Simulation summary

We ran r2SCAN meta-GGA on ordered Mg2.5Zn0.5Sb2 (space group P3m1) and found that its density is 4.41 g/cm3, its formation energy with respect to competing phases is 24 meV/atom and its atomization energy per atom is 2.43 eV atom⁻¹. When Dy6H8S5 (space group R-3m) is calculated with r²SCAN+rVV10, the density is 7.31 g/cm3 and the formation energy with respect to competing phases is 9 meV/atom.